Q: What does hybrid DFT (HSE06) give for LiAg2TaSe4 (space group P-42m)?
A: The calculated bandgap is 2.27 eV.

Q: What does mBEEF give for In₄Pt₃IrSr₂ (space group No. 115) (under 1.5 GPa pressure)?
A: The calculated bandgap is 0.00 eV.

Task: estimate the DFT (PBEsol) result for BiZnAg (space group No. 12) (remark: without LO-TO splitting).
Answer: top zone-centre optical mode 164 cm⁻¹

Task: estimate the hybrid DFT (HSE06) result for PuGe (space group Pnma) (+0.5% biaxial strain in the (100) plane).
Answer: electronic density of states near the Fermi level (within about 0.2 eV) 0.297 states/eV per atom, spin polarization around the Fermi energy 9.88 % and largest on-site spin moment 5.017 Bohr magnetons